PbCu7W8O32 in C2, #5
functional: r2SCAN+U
heat of formation: -1.7 eV atom⁻¹

Ca7AgMg16F48 in C2/m
functional: r2SCAN0
heat of formation: -3.9 eV atom⁻¹

HfNbSi in I4/mmm, #139
functional: DFT-r2SCAN
heat of formation: -0.7 eV atom⁻¹

La4C9 in R3c, #161
functional: r2SCAN+rVV10
heat of formation: -0.3 eV atom⁻¹